First-principles data

## TiTaC (Imma)
r²SCAN results
D(E) averaged from about 0.4 eV below to about 0.4 eV above E_F: 0.568 states/eV per atom

## SnMg₂O₄ (010) surface (Pbam), 14.7 Å film
GGA-PBEsol results
E_vac − E_CBM: 3.74 eV